r2SCAN meta-GGA run on W3CrB4 (Amm2) finished: E_form = -0.39 eV/atom
r2SCAN+rVV10 run on Rb3ClF2 (Immm) finished: E_form = -2.67 eV/atom
r2SCAN meta-GGA run on NiCu (P6_3/mmc) finished: E_form = 0.05 eV/atom
r2SCAN meta-GGA run on CaMg4Ag2 (P4_2/mnm) finished: E_form = -0.18 eV/atom
r2SCAN meta-GGA run on CaZr(AsO4)2 (C2/m) finished: E_form = -2.35 eV/atom
r2SCAN+U+rVV10 run on KMoH2Br8 (P-1) finished: E_form = -0.64 eV/atom
r2SCAN+rVV10 run on NaMgBi (P4/nmm) finished: E_form = -0.52 eV/atom
r2SCAN meta-GGA run on CuScSe2 (C2/m) finished: E_form = -1.26 eV/atom
r2SCAN meta-GGA run on Ba2LaCu5S6 (C2/m) finished: E_form = -1.31 eV/atom
r2SCAN+U run on Tl2CrSnF6 (Pmmn) finished: E_form = -2.27 eV/atom
r2SCAN meta-GGA run on ZrMoSi (Pmmn) finished: E_form = -0.69 eV/atom
r2SCAN meta-GGA run on AgSnF5 (C2/c) finished: E_form = -2.26 eV/atom